We ran r2SCAN+rVV10 on GaIn2 [I4/mcm] and found that its magnetization M is 0.00 μB per atom.

We ran r2SCAN on MnZnCu2Te4 [I-42m] and found that its magnetization M is 0.39 μB per atom.

When Ga2Cu2ZrHf [Pmc21] is calculated with r2SCAN (remark: the magnetic order is undecided), the magnetization M is 0.08 μB per atom.

We ran r2SCAN on InCdAg4 [F-43m] and found that its magnetization M is 0.00 μB per atom.

We ran r2SCAN on PdHF6 [C2/m] and found that its magnetization M is 0.00 μB per atom.

We ran r2SCAN+rVV10 on CaLi2GeO4 [I-42m] and found that its magnetization M is 0.00 μB per atom.

We ran r2SCAN on Mg2Te3O8 [C2/c] and found that its magnetization M is 0.00 μB per atom.

We ran r2SCAN+rVV10 on Sn2Hf [P6/mmm] and found that its magnetization M is 0.00 μB per atom.

When Zn2CdSe3 [Imm2] is calculated with r2SCAN+rVV10, the magnetization M is 0.00 μB per atom.

When Li2Ni5Si [P4/mmm] is calculated with r2SCAN (remark: the magnetic order is undecided), the magnetization M is 0.00 μB per atom.

When Ga2HgGeAs4 [I-42m] is calculated with r2SCAN+rVV10, the magnetization M is 0.00 μB per atom.

We ran HSE06 on GePN3 [P21] and found that its magnetization M is 0.00 μB per atom.

When Nb2LaBaO6 [P4/mmm] is calculated with PBEsol, the magnetization M is 0.00 μB per atom.

We ran HSE06 on BeCdS2 [I-42d] and found that its magnetization M is 0.00 μB per atom.

When Bi4Te5S [R-3m] is calculated with HSE06+D3, the magnetization M is 0.00 μB per atom.

When LiSbF6 [R-3] is calculated with optB86b-vdW, the magnetization M is 0.00 μB per atom.